According to hybrid DFT (HSE06), Pt on Hf's site in HfZrO4 (space group Pc) (polar orthorhombic phase, Hf and Zr in alternate (001) planes, charge -3, spin 1/2, about C1 symmetry, nucleus: Zr with 7 O at 2.07 to 2.32 Å, 3.9 Å from the atom with the most spin) (remark: hardly checked against measurements for such a metal; this charge is never the stable one; the isotropic part lacks core polarization) has a ⁹¹Zr dipolar hyperfine term T (A∥ = a_iso + 2T) of -1.55 MHz.
At the hybrid DFT (HSE06) level, a nearest-neighbor Ge_{Zr}–Si_{Zr} pair in monoclinic zirconia (charge +1, spin 1/2, about C1 symmetry, nucleus: Zr with 7 O at 2.04 to 2.27 Å, 2.25 Å from the atom with the most spin) (remark: the isotropic part lacks core polarization) shows a ⁹¹Zr dipolar hyperfine term T (A∥ = a_iso + 2T) of 0.28 MHz.
According to r²SCAN on HSE06 geometries, a nearest-neighbor H_{i}–H_{i} pair in zircon (ZrSiO4) (charge -1, spin 1/2, about C1 symmetry, nucleus: Zr with 8 O at 2.19 to 2.33 Å and 1 H at 2.31 Å, with the most spin) (remark: hardly checked against measurements for such a metal; this charge is never the stable one; the orbital term is left out, and may be large; the isotropic part lacks core polarization; in a test radical the isotropic part was over 25% off the all-electron value) has a ⁹¹Zr dipolar hyperfine term T (A∥ = a_iso + 2T) of 17.2 MHz.
At the hybrid DFT (HSE06) level, a nearest-neighbor S_{N}–Zr_{Al} pair in w-aluminum nitride (charge +1, spin 1/2, about Cs symmetry, nucleus: Zr with 4 N at 2.04 to 2.42 Å and 1 S at 2.44 Å, part of the defect and with the most spin) (remark: hardly checked against measurements for such a metal; the orbital term is left out, and may be large; the isotropic part lacks core polarization) shows a ⁹¹Zr dipolar hyperfine term T (A∥ = a_iso + 2T) of 17.4 MHz.
At the DD-PBE0 on HSE06 geometries level, Zr on Si's site next to interstitial O in alpha-quartz SiO2 (space group P3221) (charge +1, spin 1/2, about C1 symmetry, nucleus: Zr with 6 O at 1.89 to 2.52 Å, part of the defect, 2.32 Å from the atom with the most spin) (remark: the isotropic part lacks core polarization) shows a ⁹¹Zr dipolar hyperfine term T (A∥ = a_iso + 2T) of -0.35 MHz.